{"compound": "surface-hydroxylated α-Al2O3(0001) with bridge-bonded OH at an areal density of 15.3 nm⁻²", "system": "band of the umbrella of CH3 bonded to Al (the higher in wavenumber of 2 such; 4 modes per cell) at the reacting site after the step O-SiMe3* + Al2Me6 → O-Al2Me5* + SiMe4 (earlier: SiMe3(NMe2) binds at O-H and loses NMe2 as HNMe2), computational cell 1.4 nm² in area", "method": "r2SCAN+rVV10", "remark": "such values missed their lab check in r2SCAN+rVV10; the product may have lower forms", "harmonic wavenumber (intensity-weighted mean) [cm-1]": 1204, "harmonic wavenumber with D in place of H [cm-1]": 943}
{"compound": "CdTe", "system": "H_i–Vac_Cd center, charge +1, Cs symmetry, local vibrational mode: the 2nd highest of 3 found about its light atoms, a bend or wag of H across its bond to Te", "method": "PBEsol at r2SCAN's lattice", "harmonic wavenumber (64-site cell, one k-point) [cm-1]": 393}